When Ga2Al10As3P5Sb4 (space group Cm) is calculated with PET-MAD-S 1.6 (machine-learned potential), the cell volume per atom is 23.9 Å³ per atom.

We ran r2SCAN on a Zr-for-Ta substitution in Ti3TaRu2 (space group P4/mmm) (1 in 4) and found that its DOS near EF (about ±0.4 eV) is 0.619 states/eV per atom.

When a neutral Mg antisite on the Ag site in Mg2Au2Ag (space group P4/mbm) (30-atom cell) is calculated with r2SCAN+SOC, the DOS near EF (about ±0.4 eV) is 0.277 states/eV per atom.

We ran r2SCAN on a neutral Mn vacancy in MnPt2Cu5 (space group Pbam) (32-atom cell) and found that its DOS near EF (about ±0.4 eV) is 0.339 states/eV per atom, its spin polarization ratio near the Fermi energy is 0.18 %, its net spin magnetization integrated over the cell is 4.787 μ_B and its largest single-site spin moment (m_max) is 4.106 μ_B.

When Ba2Mg2AlGa (space group Imma) is calculated with r2SCAN, the enthalpy of formation is -0.28 eV/atom.

When the (100) surface plane of Ag3PSe4 (space group Pmn21) (3.9 Å film) is calculated with LDA (remark: doubtful: it includes the strain energy of another functional's geometry), the surface energy is 0.59 J/m^2.

When the (0001) surface plane of Ru3Ir (space group P63/mmc) (8.6 Å film) is calculated with r2SCAN, the nearest-neighbor distance averaged over all atoms is 2.597 Å, the slab thickness between the outermost nuclei is 6.311 Å and the shortest interatomic distance is 2.590 Å.

When a neutral Co vacancy (next to 5 Hf and 3 Zr) in Hf3ZrCo4 (space group R-3m) (32-atom cell, from the pure elements) is calculated with r2SCAN+rVV10 (remark: doubtful: it includes the strain energy of another functional's geometry), the formation energy E_f is 1.94 eV.

We ran rVV10 on TaNb2WSe8 (space group Imm2) (remark: doubtful: the cell's symmetry or starting geometry may have kept it from a lower structure) and found that its DOS near EF (about ±0.4 eV) is 0.631 states/eV per atom.

When a neutral Se-site vacancy (5-fold site) in La3Y3ScSe8 (space group R-3m) (30-atom cell) is calculated with r2SCAN, the average displacement of first-nearest-neighbor atoms away from the defect site is -0.018 Å and the largest displacement of a host atom is 0.072 Å.

When Ca5Pb3 (space group P63/mcm) is calculated with HSE06, the computed band gap is 0.00 eV.

We ran PET-OMAD-S+D3(BJ) (machine-learned potential) on ordered RhAl0.125Ga0.875 (space group R3) and found that its B0 is 198 GPa.

We ran HSE06 on Sn substituting for Cu in CuAlTe2 (space group I-42d) (1 in 10) (remark: doubtful) and found that its energy of substitution is 3.03 eV.

When a (11-20) thin film of W2Al (about 13 Å thick ({110} on the underlying cubic axes), with Cu for the outermost Al) is calculated with HSE06, the workfunction is 4.87 eV.

When a S-for-Se substitution (site 1 of 2) in Y4ZnSe3 (space group I4/mmm) (1 in 12) is calculated with PBEsol, the energy of substitution is -0.48 eV.

We ran MACE-MPA-0 (machine-learned potential) on the (001) surface of MnFe2Pt8 (space group C2/m) (11.8 Å film) and found that its surface energy is 2.04 J/m^2.